First-principles data

We ran PET-OMat-S (machine-learned potential) on Sc4AgMg2In (R-3m) and found that its arithmetic mean of the Voigt and Reuss shear moduli is 26.25 GPa, its Young's modulus E in the Hill approximation is 68.64 GPa, its C11 is 113.7 GPa, its C12 is 40.43 GPa, its C13 is 24.29 GPa and its C33 is 129.7 GPa.